Calculated properties

Interstitial Sn in V2AlC (P63/mmc) was studied in PBEsol on r²SCAN geometries (remark: not checked against measurements; it pushes an atom of Al off its site), where its E_sol(Sn) vs. bulk Sn equals 4.06 eV.
Within r²SCAN, vanadium in an interstitial position in CW₂ (P3̄1m, no. 162) (remark: not checked against measurements) is found to have an E_sol(V) vs. bulk V of 3.85 eV.
Within PBEsol on r²SCAN geometries, interstitial Ru in amorphous CaMgSi₂O₆ (charge state +4, EF at midgap, averaged over the lowest-energy site of each cell) (remark: not checked against measurements; a learned potential made the glass) is found to have a solution energy with bulk ruthenium as the reference state of 6.07 eV and a solution energy relative to a free Ru atom of -1.70 eV.
Within optB86b-vdW on r²SCAN geometries, Cr incorporated on the Ti sublattice (CrTi) in N₂TaTi (I4₁/amd, no. 141) (alloy with an ordered atomic arrangement) (remark: not checked against measurements) is found to have a heat of solution of chromium (references: bulk Cr and bulk Ti) of 2.96 eV.
Substitutional Sb (SbTa) in Ta (Im3̄m, no. 229) was studied in optB86b-vdW on r²SCAN geometries (remark: not checked against measurements), where its E_sol(Sb) vs. bulk Sb equals -0.07 eV.
Ta on Si's site in TiSi (Pnma) was studied in r²SCAN (remark: not checked against measurements), where its heat of solution of tantalum (references: bulk Ta and bulk Si) equals 3.53 eV.
Within r²SCAN, Fe incorporated on the Nb sublattice (FeNb) in B₂Nb (P6/mmm, no. 191) (remark: not checked against measurements; the ideal crystal is unstable in this method) is found to have a heat of solution of iron (references: bulk Fe and bulk Nb) of 2.16 eV.
Within r²SCAN, interstitial Pd in Nb4N3 (I4/mmm) (remark: not checked against measurements) is found to have an E_sol(Pd) vs. bulk Pd of 4.05 eV.
Al in an interstitial position (Alᵢ) in Si₂Ti (Cmcm, no. 63) was studied in RPBE on r²SCAN geometries (remark: not checked against measurements; it pushes an atom of Si off its site), where its E_sol(Al) vs. bulk Al equals 4.01 eV.
Within optB86b-vdW on r²SCAN geometries, Ag incorporated on the Pt sublattice (AgPt) in Al₂Pt (Fm3̄m, no. 225) (remark: not checked against measurements) is found to have a heat of solution of silver (references: bulk Ag and bulk Pt) of 2.51 eV.
One N2 molecule in non-crystalline TiO₂ (most stable site in a single supercell, center 2.51 Å from the nearest unperturbed host atom, shortest guest–host distance d(N–O) = 2.66 Å) was studied in PBE0-D3(BJ) on r²SCAN+rVV10 geometries (remark: not checked against measurements; a learned potential made the glass), where its E_sol (vs. free gas, < 0 if bound) equals 0.31 eV.
Within rev-vdW-DF2 on r²SCAN+rVV10 geometries, one H2O molecule in non-crystalline Na₂Si₂O₅ (most stable site in a single supercell, center 2.34 Å from the nearest unperturbed host atom, shortest guest–host distance d(H–O) = 1.58 Å) (remark: not checked against measurements; a learned potential made the glass; for the intact gas, which may also react with the glass) is found to have an E_sol (vs. free gas, < 0 if bound) of -1.12 eV.
Within r²SCAN on r²SCAN+rVV10 geometries, one H2 molecule in non-crystalline ZrSiO₄ (most stable site in a single supercell, center 2.79 Å from the nearest unperturbed host atom, shortest guest–host distance d(H–O) = 2.47 Å) (remark: not checked against measurements; a learned potential made the glass) is found to have an E_sol (vs. free gas, < 0 if bound) of -0.02 eV.
Within r²SCAN+rVV10 on rescaled r²SCAN geometries, sulfur trapped by the tantalum vacancy in CTa (Fm3̄m, no. 225) (S in a Ta vacancy surrounded by 5 Ta and 6 C, C host atoms displaced from ideal sites, vacancy creation included, S supplied by H₂S decomposition to H₂, removed Ta to pure Ta) (remark: not checked against measurements) is found to have a solution energy without ZPE correction of 6.34 eV and a dissolution energy with r2SCAN zero-point correction of 6.28 eV.
Within r²SCAN+rVV10 on r²SCAN geometries, an extra Mo atom in amorphous Zn2SiO4 (charge +4, Fermi level at mid-gap, mean over cells' lowest sites) (remark: not checked against measurements; a learned potential made the glass) is found to have a solution energy with bulk molybdenum as the reference state of 0.08 eV.
Within optB86b-vdW on r²SCAN geometries, Sb incorporated on the C sublattice (SbC) in CMo₂ (Pbcn, no. 60) (Δμi ≤ 0 and vacancy E_f ≥ 0 as the only bounds on the rich limits, no limits from other compounds) (remark: not checked against measurements) is found to have a Sb impurity formation energy in the Mo-rich limit, referenced to bulk Sb of 6.53 eV and a Sb impurity formation energy in the C-rich limit, referenced to bulk Sb of 7.09 eV.